First-principles data

CuI [P3m1]; HSE06; calculated smallest direct gap 2.849 eV [measured: CuI (F-43m): band gap 3.1 eV (approximate value)]
trigonal ordered GaTe$_{0.25}$Se$_{0.75}$ [P3m1, no. 156], (0001) plane strained biaxially by +0.5%; r²SCAN+rVV10; reciprocal of the direction-averaged inverse hole effective mass 0.195 mₑ
Sb2AlP3 [P-6m2]; MACE-MPA-0 (machine-learned potential); elastic stiffness c11 44.00 GPa; elastic stiffness c12 65.39 GPa; elastic stiffness c13 32.13 GPa; elastic stiffness c33 69.69 GPa; elastic stiffness c44 11.48 GPa
MgHgSe2 [Pm], +1% biaxial strain in the (001) plane; PBEsol; average volume per atom 27.8 Å^3/atom
trigonal ordered Hf$_{0.5}$Zr$_{0.5}$ [P$\bar{3}$m1, no. 164]; optB86b-vdW; density of states within about 0.2 eV of the Fermi energy 0.912 states/eV per atom; mean Fermi speed 3.262 10⁵ m/s
layered lithium niobite, +1% (0001) biaxial strain, out-of-plane dimension fixed; HSE06@PBE; calculated smallest direct gap 2.312 eV
trigonal ordered Sc$_{0.5}$Ga$_{0.5}$N [P3m1, no. 156], (11$\bar{2}$0) plane strained biaxially by +2%; PBE; average volume per atom 13.5 Å^3/atom
orthorhombic CuTaS$_3$ [Pnma, no. 62], (001) plane strained biaxially by -1%; optB88-vdW (remark: doubtful: the gap is so narrow that the bands may be inverted); conduction-band effective mass 0.76 mₑ
HP3-silicon disulfide, +1.6% (001) biaxial strain, out-of-plane dimension fixed; PBE; calculated smallest direct gap 3.333 eV
tetragonal Cs$_2$Na$_2$PBr [P4mm, no. 99]; LDA; Hill-averaged shear modulus G$_H$ 8.34 GPa; VRH Young's modulus 22.04 GPa; elastic stiffness c11 41.09 GPa; elastic stiffness c12 5.22 GPa; elastic stiffness c13 15.70 GPa
monoclinic SnSi$_5$Ge$_5$C [Pm, no. 6], uniaxial strain ∥ [100]: +1%; r2SCAN; density of states within about 0.4 eV of the Fermi energy 0.085 states/eV per atom; strain energy 0.863 meV/atom; stress along the uniaxial loading direction (positive for tension) 1.407 GPa
orthorhombic ordered Zr$_{0.5}$Ti$_{0.5}$Si [Pmn2$_1$, no. 31], (010) plane strained biaxially by +2%; PBE; longest Zr bond length in the first coordination shell 2.940 Å; (010) out-of-plane strain -1.599 %